Formula & Space group & Method & Remark & Conduction-band effective mass [mₑ] \\
\hline
ZrGe₄SiN₈ & #160 & mBJ & - & 0.28 \\
CaSrMgMoO6 & F-43m & MS0 & doubtful & 1.10 \\
Sr2SH2 & P-3m1 & AM05 & - & 0.60 \\
Li₂BaSrSb₂ & #164 & WC & - & 0.37 \\
SrAg₂SiSTe₃ & #8 & DFT (PBEsol) & doubtful: two programs disagree under PBEsol & 0.16 \\
BaSrPt2O6 & Amm2 & DFT (LDA) & - & 1.47 \\
InAl₆P₆As & #160 & DFT (PBEsol) & - & 0.33 \\
Rb₃I₂Cl & #63 & r2SCAN+rVV10 & - & 0.37 \\
Na₂ZnSnTe₄ & #82 & AM05+U & - & 0.24 \\
NaLuPo₂ & #166 & DFT (PBEsol) & - & 0.41 \\
CsRb2KI4 & Cmmm & EV93 & - & 0.38 \\
Cs2CaCdBr6 & Fm-3m & DFT (PBEsol) & - & 0.30 \\
CaMg₃AsSe₂Cl & #71 & WC & - & 0.33 \\
CsRbBi₂F₈ & #5 & DFT (r2SCAN) & doubtful & 1.27 \\
Sn₃P₄ & #215 & DFT (PBEsol) & - & 0.28 \\
Sb₃AsO₄F₄ & #1 & rVV10 & - & 0.87 \\
AuInS₂ & #166 & mTASK & - & 0.24 \\
CaAg2Se2 & P-3m1 & DFT (PBEsol) & - & 0.08 \\
HfSn₃S₃Se₅ & #156 & DFT (LDA) & - & 0.38 \\
MgCu₂SiS₄ & #121 & DFT (PBEsol) & - & 0.23 \\
Al₅P₃AsSb & #160 & DFT (r2SCAN) & - & 0.34 \\
RbKNaP & #186 & MS-PBEl & - & 0.17 \\
KLiBe₂As₂ & #164 & DFT (r2SCAN) & - & 0.53 \\
TlHI₂ & #15 & r2SCAN+rVV10 & doubtful & 0.47 \\